Calculations on EtSH adsorbed on bare TiC(100) (coverage 0.82 per nm², intact) with rev-vdW-DF2 (remark: at best metastable, as a reacted form is lower in r2SCAN+rVV10) yield a min. d(S–Ti), adsorbate S to surface Ti of 2.70 Å.